crystal, space group, case, method, remark, surface energy [J/m²]
hafnium tantalum tungsten arsenide (HfTa4WAs6), P3m1, (10-11) slab, r2SCAN, -, 1.34
lithium nickel platinum antimonide (LiNiPtSb), P4/nmm, "(101) slab, no spin", PBEsol, perhaps lowered by a distortion, 0.97